Calculated properties

(101)-oriented chalcopyrite cadmium tin arsenide surface, a half layer of Cd termination above As and Cd / r2SCAN+rVV10 / electron work function 4.13 eV
Cu$_{2}$HgSiTe$_{3}$S (No. 8), cobalt on the copper site, in the growth that favours it most / r2SCAN+rVV10 with HSE06 band edges (remark: further charges may be stable) / defect formation energy at the valence band maximum (q = +1) 0.78 eV / defect formation energy at the valence band maximum (q = 0) 1.16 eV
(0001)-oriented ordered W$_{0.75}$Mo$_{0.25}$S$_{2}$ surface (No. 187), S termination above Mo, from the bulk band edges / hybrid DFT (HSE06) / electron affinity χ 4.22 eV
Sc$_{2}$GeTe$_{4}$ (No. 12), fluorine on the tellurium site, site 4i at 0.12 0 0.46 / hybrid DFT (HSE06) / transition level ε(0/+1) measured from the VBM 0.80 eV / transition level ε(0/+1) measured down from the CBM 0.00 eV
zinc-blende gallium(III) phosphide (No. 216), dysprosium on the gallium site, in the growth that favours it most / r2SCAN with HSE06 band edges (remark: further charges may be stable) / defect formation energy at the valence band maximum (q = 0) 2.58 eV
B1 strontium sulphide, missing sulfur atom / DD-RSH-CAM (remark: further charges may be stable) / transition level ε(+1/+2) measured from the VBM 2.11 eV / transition level ε(+1/+2) measured down from the CBM 2.16 eV / transition level ε(0/+1) measured from the VBM 3.38 eV / transition level ε(0/+1) measured down from the CBM 0.89 eV
V0.75Al0.25B2 (P6/mmm), random alloy / DFT (r2SCAN) / average volume per atom 7.9 Å³ per atom
CaNi$_{2}$O$_{3}$(O$_{2}$) (No. 59), (021) face, 2 O termination above O / DFT (r2SCAN) / outward displacement of the outermost O atoms relative to the slab centre 0.00 angstrom